Computed values

formula & space group & functional & result \\
\hline
Lu2ZnS4 & Pnma & r2SCAN meta-GGA & m$_h$* along a 0.52 m0; effective mass of holes in the b direction 0.82 m0; hole effective mass along c 1.1 m0 \\
BaLa2In2S7 & Pbam & r2SCAN meta-GGA & m$_h$* along a 0.38 m0; hole effective mass along c 1.5 m0; effective mass of holes in the b direction 2.2 m0 \\
Bi1 Na1 Po2 & R$\bar{3}$m, #166 & r2SCAN+rVV10 & effective hole mass parallel to the ab plane 0.47 m0; hole effective mass along c 1.1 m0 \\
Na2ZnO2 & P21/c & r2SCAN meta-GGA & effective hole mass along a direction tilted 23° from the normal to the a–b plane 1.9 m0; effective mass of holes in the b direction 3.2 m0; hole mass m$_h$ at 11 degrees from [10$\bar{1}$] 5.0 m0 \\
Cu2 Li1 Se4 Ta1 & P$\bar{4}$2m, #111 & r2SCAN+rVV10 & effective hole mass parallel to the ab plane 0.54 m0 \\
Ca1 Cu2 O2 & I4$_1$/amd, #141 & r2SCAN meta-GGA & effective hole mass parallel to the ab plane 1.3 m0; hole effective mass along c 4.5 m0 \\
NaFeHfS3 & P-1 & r2SCAN meta-GGA & hole mass m$_h$ at 2 degrees from [1$\bar{1}$1] 1.1 m0; hole mass m$_h$ at 10 degrees from [1$\bar{1}$$\bar{1}$] 11 m0 \\
Al1 O8 Si3 Tl1 & P$\bar{1}$, #2 & r2SCAN meta-GGA & hole mass 18° off the (010) normal 3.2 m0; hole mass m$_h$ at 13 degrees from [101] 7.5 m0; hole mass m$_h$ at 13 degrees from [10$\bar{1}$] 18 m0 \\